Compound & Space group & Method & Result \\
\hline
hexagonal GaAgCuMg$_{3}$Y$_{3}$ & P$\bar{6}$ & DFT (r2SCAN) & electron occupation of the 4s subshell per gallium atom 1.3; gallium 4s band centre (filled states only, Fermi level at zero) -6.21 eV; electron occupation of the 4p subshell per gallium atom 3.1; gallium 4p band centre (filled states only, Fermi level at zero) -1.58 eV \\
orthorhombic Al$_{3}$GaLa$_{2}$ & Fmmm & DFT (r2SCAN) & electron occupation of the 4p subshell per gallium atom 2.4; gallium 4p band centre (filled states only, Fermi level at zero) -2.03 eV; electron occupation of the 3p subshell per aluminum atom 2.2; aluminum 3p band centre (filled states only, Fermi level at zero) -2.02 eV \\
Ru2Zn6Ge & C2/m & DFT (r2SCAN) & electron occupation of the 4d subshell per ruthenium atom 7.9; ruthenium 4d band centre (filled states only, Fermi level at zero) -2.35 eV; electron occupation of the 3d subshell per zinc atom 10; zinc 3d band centre (filled states only, Fermi level at zero) -7.78 eV; electron occupation of the 4s subshell per germanium atom 1.5; germanium 4s band centre (filled states only, Fermi level at zero) -9.79 eV \\
trigonal NiMgNaAtO$_{6}$ & P312 & r²SCAN+U & electron occupation of the 3d subshell per nickel atom 8.2; barycentre of the filled part of the Ni 3d band referenced to the valence band edge E$_{v}$ -2.38 eV; electron occupation of the 6p subshell per astatine atom 1.6; barycentre of the filled part of the At 6p band referenced to the valence band edge E$_{v}$ -5.72 eV; electron occupation of the 2p subshell per oxygen atom 5.0; barycentre of the filled part of the O 2p band referenced to the valence band edge E$_{v}$ -2.37 eV \\
monoclinic C$_{16}$H$_{18}$O$_{2}$ & C2/c & r²SCAN+rVV10 & electron occupation of the 2p subshell per carbon atom 2.8; barycentre of the filled part of the C 2p band referenced to the valence band edge E$_{v}$ -4.87 eV; electron occupation of the 1s subshell per hydrogen atom 0.7; barycentre of the filled part of the H 1s band referenced to the valence band edge E$_{v}$ -5.46 eV; electron occupation of the 2p subshell per oxygen atom 4.3; barycentre of the filled part of the O 2p band referenced to the valence band edge E$_{v}$ -4.73 eV \\
orthorhombic Cu$_{2}$SrS$_{2}$ & Fddd & DFT (r2SCAN) & electron occupation of the 3d subshell per copper atom 9.8; barycentre of the filled part of the Cu 3d band referenced to the valence band edge E$_{v}$ -2.30 eV; electron occupation of the 3p subshell per sulfur atom 5.2; barycentre of the filled part of the S 3p band referenced to the valence band edge E$_{v}$ -4.17 eV \\
double perovskite OsInCa$_{2}$O$_{6}$ & - & DFT (r2SCAN) & electron occupation of the 2p subshell per oxygen atom 5.1; barycentre of the filled part of the O 2p band referenced to the valence band edge E$_{v}$ -3.54 eV \\
monoclinic In$_{5}$Fe$_{2}$Sc$_{4}$ & P2/m & DFT (r2SCAN) & electron occupation of the 5p subshell per indium atom 2.3; indium 5p band centre (filled states only, Fermi level at zero) -2.62 eV \\
tetragonal Sc$_{2}$BC$_{2}$ & I4/mmm & DFT (r2SCAN) & electron occupation of the 3d subshell per scandium atom 1.7; scandium 3d band centre (filled states only, Fermi level at zero) -2.93 eV; electron occupation of the 2p subshell per boron atom 2.4; electron occupation of the 2p subshell per carbon atom 3.5; carbon 2p band centre (filled states only, Fermi level at zero) -3.50 eV \\
orthorhombic VBa$_{2}$N$_{3}$ & Cmcm & DFT (r2SCAN) & electron occupation of the 5p subshell per barium atom 5.9; barycentre of the filled part of the Ba 5p band referenced to the valence band edge E$_{v}$ -12.25 eV; electron occupation of the 3d subshell per vanadium atom 3.3; barycentre of the filled part of the V 3d band referenced to the valence band edge E$_{v}$ -2.78 eV; electron occupation of the 2p subshell per nitrogen atom 4.4; barycentre of the filled part of the N 2p band referenced to the valence band edge E$_{v}$ -1.94 eV \\
BaGa2O3S & Imm2 & DFT (r2SCAN) & electron occupation of the 2p subshell per oxygen atom 5.1; barycentre of the filled part of the O 2p band referenced to the valence band edge E$_{v}$ -2.06 eV; electron occupation of the 3p subshell per sulfur atom 4.9; barycentre of the filled part of the S 3p band referenced to the valence band edge E$_{v}$ -1.22 eV \\
orthorhombic Ti$_{3}$Pr$_{2}$BaO$_{10}$ & Cmcm & DFT (r2SCAN) & electron occupation of the 5p subshell per barium atom 5.9; barycentre of the filled part of the Ba 5p band referenced to the valence band edge E$_{v}$ -10.34 eV; electron occupation of the 5d subshell per praseodymium atom 1.2; barycentre of the filled part of the Pr 5d band referenced to the valence band edge E$_{v}$ -2.75 eV; electron occupation of the 3d subshell per titanium atom 2.0; barycentre of the filled part of the Ti 3d band referenced to the valence band edge E$_{v}$ -3.02 eV \\
YCo4Sn12 & Im-3 & DFT (r2SCAN) & electron occupation of the 4d subshell per yttrium atom 2.2; yttrium 4d band centre (filled states only, Fermi level at zero) -2.36 eV; electron occupation of the 3d subshell per cobalt atom 8.0; cobalt 3d band centre (filled states only, Fermi level at zero) -1.67 eV; electron occupation of the 5s subshell per tin atom 1.5; tin 5s band centre (filled states only, Fermi level at zero) -7.06 eV \\
As12 Nd1 Os4 & #204 & DFT (r2SCAN) & electron occupation of the 4p subshell per arsenic atom 3.3; arsenic 4p band centre (filled states only, Fermi level at zero) -3.28 eV \\
orthorhombic ZnVO$_{5}$As & Pnma & DFT (r2SCAN) & electron occupation of the 3d subshell per zinc atom 9.9; barycentre of the filled part of the Zn 3d band referenced to the valence band edge E$_{v}$ -6.43 eV; electron occupation of the 3d subshell per vanadium atom 3.1; barycentre of the filled part of the V 3d band referenced to the valence band edge E$_{v}$ -2.49 eV; electron occupation of the 4s subshell per arsenic atom 0.5; barycentre of the filled part of the As 4s band referenced to the valence band edge E$_{v}$ -11.36 eV \\
monoclinic Sc$_{6}$SiTe$_{5}$ & C2/m & DFT (r2SCAN) & electron occupation of the 5p subshell per tellurium atom 4.7; tellurium 5p band centre (filled states only, Fermi level at zero) -4.12 eV \\